First-principles data

europium-doped ZrO<sub>2</sub> in the polar Pca2_1 phase, Eu on 12.5% of cation sites with compensating V_O on 3.12% of O sites (stress-free, one quasi-random Zr28Eu4O62 cell, single domain, axis 1 the long one and 3 along the polarization as counted from fluorite) was studied in GGA-PBEsol (remark: not checked against measurements; a more distorted form of the stress-free polar phase is lower), where its piezoelectric coefficient e<sub>31</sub> equals -0.08 C/m², its piezoelectric coefficient e<sub>32</sub> equals -1.02 C/m², its piezoelectric coefficient e<sub>15</sub> equals 0.04 C/m² and its piezoelectric coefficient e<sub>24</sub> equals 0.88 C/m².
Within GGA-PBEsol, wurtzite GaN co-doped with Li (16.7% of cation sites) and Ta (16.7% of cation sites) (stress-free, one quasi-random Ga32Li8Ta8N48 cell, single domain) (remark: not checked against measurements; the gap is narrow, which makes responses unsure) is found to have a piezoelectric coefficient e<sub>31</sub> of -0.39 C/m², a piezoelectric coefficient e<sub>15</sub> of -0.22 C/m² and an effective e<sub>31</sub> of a clamped film of -0.88 C/m².